Computed values

We ran PBEsol, with HSE06's band energies on Cd2InAsS2 (Imm2) (carriers: electrons) and found that its mobility of electrons along the most favourable axis, calculated with full matrix elements is 1500 cm²/(V s), its n-type weighted mobility μn(md*/m0)^(3/2) is 52 cm²/(V s), its τm (electrons) is 94 fs, its abs(S) at ne = 10¹⁸ cm⁻³ (same model) is 190 μV K⁻¹, its share of electron resistivity from LA and TA phonon scattering (nearest 5%) is 0.00 % and its DOS effective mass m*d of electrons with HSE06 band energies is 0.11 m0.

We ran PBEsol, with HSE06's band energies on hexagonal GaTe (carriers: electrons) and found that its mobility of electrons along the most favourable axis, calculated with full matrix elements is 300 cm²/(V s), its μn in the basal plane of a hexagonal, trigonal or tetragonal structure is 290 cm²/(V s), its c-axis electron mobility (tetragonal, trigonal or hexagonal) is 300 cm²/(V s), its n-type weighted mobility μn(md*/m0)^(3/2) is 140 cm²/(V s), its τm (electrons) is 47 fs and its abs(S) at ne = 10¹⁸ cm⁻³ (same model) is 380 μV K⁻¹.